DFT results

## h-BN (P6_3/mmc), Be_B–Si_B center, at the measured lattice, charge -1, spin 1/2, about C1 symmetry, nucleus: B with 3 N at 1.40 to 1.47 Å, 2.54 Å from the atom with the most spin
r2SCAN on HSE06 geometries results
remark: this charge is never the stable one
boron-11 quadrupole coupling constant (QCC): 3.79 MHz
spin-up minus spin-down electron count in the atom's Voronoi cell: 0.011 electrons

## bixbyite Y2O3, point defect Zn_Y, charge -2, spin 1/2, on the Y site with 6 O at a mean 2.28 Å, about C1 symmetry, nucleus: Y with 6 O at 2.25 to 2.36 Å, 3.15 Å from the atom with the most spin
PBEsol on HSE06 geometries results
remark: this charge is never the stable one; the isotropic part lacks core polarization
⁸⁹Y Fermi contact coupling a_iso: -18.9 MHz
anisotropic ⁸⁹Y hyperfine parameter b (A∥ = a + 2b): -2.03 MHz